Formula	Space group	System	Theory	Remark	Result
5-coordinated surface site of GaF3 (01-12)	-	ligand transfer F* + BBr3 → Br* + BFBr2, which hands Br to a top Ga atom (originally bonded to 5 F), periodic surface cell, 2.01 nm² in area	r²SCAN+rVV10	-	ZPVE correction to the adsorption energy before reaction 0.02 eV; ZPE correction to the reaction energy (separated reactants → separated products) 0.01 eV
a Si dangling bond (backed by two Si and one O) with added F near the interface of Al-doped HfO2/SiO2 on Si(001)	-	0.6 Å into the Si from interface 1, the upper (001) face of Si against SiO2	HSE06	one site in one model; the site was built around H, so may be tight; a lower structure may be missing; not checked against measurements	binding energy with respect to atomic F (positive = exothermic binding), q = 0 → 0 6.15 eV; F binding energy with respect to the isolated atom, Fermi energy at the valence-band edge of Si (positive if binding is favourable) 5.85 eV; F detachment energy to a free atom (electron chemical potential at Si midgap, positive if bound) 6.15 eV; Eb vs. free F atom (EF = EC of Si, positive if bound) 6.15 eV
amorphous InGaZnO_x (In/Ga/Zn molar ratio 5/1/6)	-	O atom (bonded to 1 In, 1 Ga and 1 Zn; to 2 In, 1 Ga and 1 Zn without the defect; 3.28 Å from the defect) at an O vacancy with one H 3.3 Å away (charge -1; as H on metal; the missing O was bonded to 2 In and 2 Zn; the metals nearest to the vacant site are In at 1.6 Å, Zn at 1.8 Å, Zn at 2.0 Å, Zn at 2.3 Å and Zn at 3.6 Å)	LAK on r²SCAN geometries	such values missed their lab check; a learned potential made the glass; it may ionize in a larger cell; metals trap two of the electrons, and in HSE06 such forms are almost never as stable as charge +1	¹⁷O quadrupole coupling constant (C_Q) 3.94 MHz
gas-phase Al(CH3)2Cl···SnCl4 adduct formed prior to ligand exchange to Al(CH3)Cl2 and Sn(CH3)Cl3	-	multiplicity = 1	PBE0-D3(BJ)//ωB97X-D3(BJ)	not checked against measurements	enthalpy change from the free reactants at 298 K -40.9 kJ mol⁻¹
cassiterite (stannic oxide)	-	silver replacing tin, N↑ − N↓ equivalent to 0 μB at q = +1 and 1 μB at q = 0	HSE06	-	(+/0) donor level above the valence band 0.86 eV; (+/0) donor level below the conduction band 2.00 eV
clean TiN(100) surface	-	one impact of a neutral 25 eV Cl atom, normal impact, 0.1 Å off the highest Ti site, straight-line path 0.10 Å from an Ti 0.2 Å beneath the top and 0.10 Å from an N 2.2 Å beneath the top, slab temperature 0 K, depth zero at the host's top atom, positive beneath and negative above it	r²SCAN molecular dynamics	one trajectory, not a mean	kinetic energy of the substrate at t = 44.7 fs 8.92 eV; kinetic energy of the substrate at t = 86 fs 12.87 eV; kinetic energy of the substrate at t = 209.4 fs 6.72 eV
SnSSe (S-Sn-Se from the bottom) on SnSe2 bilayer in AbC AbC stacking	-	bottom-up stacking notation, uppercase anions, strained into a commensurate 1×1 cell	optB86b-vdW	not checked against measurements	VBM relative to the vacuum level above -5.842 eV; conduction band minimum relative to the top vacuum level -5.337 eV
2H-aluminum nitride	-	carbon replacing nitrogen complexed with carbon replacing nitrogen, charge -1, spin 1/2, about Cs symmetry, nucleus: Al with 3 N at 1.90 to 1.91 Å and 1 C at 1.91 Å, 3.63 Å from the atom with the most spin, mean of 2 alike	PBEsol on HSE06 geometries	the isotropic part lacks core polarization	²⁷Al isotropic hyperfine coupling constant -13.8 MHz; ²⁷Al dipolar hyperfine coupling b (A∥ = a_iso + 2b) 0.59 MHz
RuSi (ruthenium monosilicide)	Pm-3m, cubic	argon trapped by the ruthenium vacancy	PBEsol on rescaled r²SCAN geometries	not checked against measurements; the small cell strains the interstitial, raising its energy	log10 of the vacancy concentration per host atom required to trap 50% of the Ar at 100 °C -71.8; log10 of the vacancy concentration per host atom required to trap 50% of the Ar at 400 °C -39.5; log10 of the vacancy concentration per host atom required to trap 50% of the Ar at 800 °C -24.5
WSi2	I4/mmm	C trapped at a vacancy of Si, C next to 1 Si and 4 W	r2SCAN	-	minimum C-Si distance 2.09 Å; minimum C-W distance 2.33 Å; C–vacancy distance (vacancy on the nearest ideal Si site) 0.56 Å
amorphous InGaZnO_x (In/Ga/Zn molar ratio 2/3/1)	-	In atom (neighbours O at 2.09, 2.12, 2.15, 2.18, 2.32 and 2.36 Å; nearest metal In at 2.99 Å; 4.01 Å from the defect) at an O vacancy with one H 3.0 Å away (charge 0; as H on metal; the missing O was bonded to 2 In, 1 Ga and 1 Zn; the metals nearest to the vacant site are In at 1.9 Å, In at 2.0 Å, In at 2.6 Å, In at 2.9 Å and In at 3.4 Å)	r2SCAN	a learned potential made the glass; the structure isn't a minimum in HSE06; this form is never the stable one in HSE06	site-projected s spin magnetisation (PAW sphere) 0.002 electrons; p-orbital spin population in the atom's PAW sphere 0.000 electrons; atomic d spin population ρd within the PAW radius 0.000 electrons
an antiparallel bilayer of GaSe-type GaTe in AbbA BaaB stacking	-	sites lettered from the bottom, anions in capitals	LDA	not checked against measurements	spacing of the atomic planes bounding the van der Waals gap 3.333 Å; interlayer shear mode (SM) frequency for rigid layers 13.0 1/cm; LB mode frequency (rigid-layer approximation) 23.1 1/cm
Mo(110) with no preadsorbed species	-	band of the C-C stretch of CH3 bonded to C (mixed with the rock of CH3 bonded to C; O-C stretch of CH bonded to two C and O; the lower in wavenumber of 2 such; one mode per cell) at the reacting site after the step AlMe2(OiPr) → AlMe(OiPr)* + Me*, computational cell 1.1 nm² in area	r²SCAN+rVV10	such values missed their lab check in r2SCAN+rVV10; the product may have lower forms	ν̃_harm 915 1/cm
a-Ga-Zn-O (cation ratio Ga:Zn = 2:1)	-	O atom (bonded to 2 Ga and 1 Zn; 2.82 Å from the defect) at interstitial H (charge -1; as H on metal; nearest metals Ga at 1.6 Å, Zn at 1.8 Å, Ga at 3.0 Å, Ga at 3.1 Å and Ga at 3.2 Å)	r2SCAN	not checked against measurements; a learned potential made the glass; usually not the lowest form at this charge; includes a lasting rearrangement of the glass; without the cell's charged background, about 0.2 eV higher per unit of positive charge; with the core hole its sign may differ	initial-state O 1s binding energy relative to the average for oxygen in the defect-free film 0.22 eV; initial-state oxygen 1s core-electron binding energy minus that of the same atom without the defect 0.24 eV
Li+B co-substituted ZnO in the zinc blende structure (cation site fractions: Li 4.17%, B 4.17%)	-	zero external stress, random alloy modelled by one Zn44Li2B2O48 SQS	r2SCAN	not checked against measurements	energy relative to the wurtzite phase 20.1 meV per formula unit
AlH(CH3) on Al/Co-terminated CoAl(110) at an initial Al adatom coverage of 14.3 × 10¹⁴ cm⁻²	-	slab area 0.91 × 10⁻¹⁴ cm² per cell	rev-vdW-DF2	-	nearest-neighbour distance from adsorbate Al to surface Al 2.59 Å; shortest H–Al bond length between adsorbate and surface 1.70 Å; adsorbate Al–C bond length 1.97 Å; adsorbate C–H bond length 1.10 Å; adsorbate Al–H bond length 1.87 Å
Al-doped wurtzite ZnO with Al on 4.17% of cation sites and charge-compensating vacancies on 2.08% of cation sites	-	zero external stress, random alloy modelled by one Zn45Al2O48 SQS	PBEsol	not checked against measurements; the gap is narrow, which makes responses unsure	electromechanical coupling factor kt² 7.8 %
amorphous In-Ga-Zn oxide (In:Ga:Zn = 3:2:1)	-	Ga atom (bonded to 4 O; 3.64 Å from the defect) at an O vacancy (charge +2; the missing O was bonded to 2 In, 1 Ga and 1 Zn; nearest metals Ga at 2.0 Å, In at 2.1 Å, Zn at 2.2 Å, In at 2.2 Å and In at 3.4 Å)	r2SCAN	such values missed their lab check; a learned potential made the glass	C_Q (e²qQ/h) of ⁷¹Ga 13.5 MHz; η (EFG) 0.50
surface reaction Al(CH3)2Cl2* + NiCl* ⟶ Al(CH3)Cl2* + Ni(CH3)Cl* on the Al-terminated NiAl(100) slab	-	-	RPBE//rev-vdW-DF2	this method puts whole depositions too far uphill	surface reaction energy ΔE, each adsorbate in its own cell -0.61 eV
the aqueous cleavage of the Si-O bond of SiH3-OH by HF	-	3 further explicit waters, etchant at 1 mol/L, associative path	ωB97M-V/SMD//B3LYP-D4	this method missed its lab check	electronic energy change from the isolated reactants to transition state 2 (2 transfers of hydrogen) 2.0 kJ mol⁻¹; electronic energy of the post-reactive complex measured from the reactants at infinite separation -32.3 kJ mol⁻¹
atomic O adsorbed on Al/Rh-terminated RhAl(110) precovered with 5.9 Al(CH3) per nm²	-	1.01 nm² cell	rev-vdW-DF2	this method missed its lab check on clean surfaces; an adsorbed state may be short-lived	formation energy relative to H2O(g) and H2(g) 0.65 eV; adsorption energy relative to that on the clean surface (positive = destabilized) 1.21 eV
(101) surface of α-cristobalite SiO2 with 4.9 Q³ silanols/nm²	-	band of the torsion of OH bonded to Si (one mode per cell) at the reacting site after the step Mg-O-H* + HfCl4 → Mg-O-HfCl3* + HCl (earlier: MgCp2 binds at O-H and loses Cp as CpH, then H2O replaces the grafted group's Cp with OH, releasing CpH), computational cell 1.6 nm² in area	PBEsol	not checked against measurements; the product may have lower forms; less sure, as it couples to atoms that were held; rough, from few k-points	sum of the two in-plane components of the infrared intensity per cell 42 km/mol
ZB indium(III) phosphide	-	bismuth replacing indium, N↑ − N↓ equivalent to 0 μB at q = +2 and 1 μB at q = +1	r2SCAN	this method missed its lab check	(2+/+) double donor level above the valence band 0.02 eV; (2+/+) double donor level below the conduction band 1.01 eV
c-silicon	-	substitutional tellurium complexed with substitutional germanium, N↑ − N↓ equivalent to 0 μB at q = +2 and 1 μB at q = +1	r2SCAN	-	generalised configuration coordinate offset ΔQ between the +2 and +1 charge states 0.42 amu^½ Å; maximum atomic displacement between charge states +2 and +1 0.03 Å